Simulation summary

monoclinic HfO$_{2}$, Si$_\text{Hf}$, -1 charge state, S = 1/2, symmetry close to C1 by HSE06 -> net spin magnetization summed over all Hf sites 0.04 electrons, net spin magnetization summed over all O sites 0.35 electrons, net spin magnetization summed over all Si sites 0.61 electrons
HfZrO4 (Pc), La on Hf's site, polar orthorhombic phase, Hf and Zr in alternate (001) planes, charge +2, spin 3/2, about C1 symmetry by HSE06 (remark: a lower, rearranged state exists; the defect's images may have set the spin's place) -> net spin magnetization summed over all Hf sites -0.05 electrons, net spin magnetization summed over all La sites 0.04 electrons, net spin magnetization summed over all O sites 3.06 electrons, net spin magnetization summed over all Zr sites -0.05 electrons